Calculated properties

[r2SCAN+D3(BJ)] tetragonal Al2GaInN4 (P-42c, #112), C-on-N substitution, 1/16 substitution: net spin moment of the cell = 1 μB, largest spin moment on one atom = 0.408 μB
[r²SCAN] Al2MgSe4, Cd-on-Al substitution in a sheet, 1/8 substitution (remark: doubtful: the moment doesn't fit the electron count, so bands are partly filled on this k-mesh): net spin moment of the cell = 0.778 μB, largest spin moment on one atom = 0.172 μB
[LDA] trigonal AlIn2N3 (P3m1, #156), neutral Al vacancy (site 2 of 2), calculated in a cell of 36 atoms (remark: doubtful: the moment doesn't fit the electron count, so bands are partly filled on this k-mesh): net spin moment of the cell = 1.973 μB, largest spin moment on one atom = 0.704 μB
[GGA-PBEsol] 4H-GeC, neutral Ge vacancy (site 1 of 2), calculated in a cell of 32 atoms (remark: doubtful): net spin moment of the cell = 0.438 μB, largest spin moment on one atom = 0.229 μB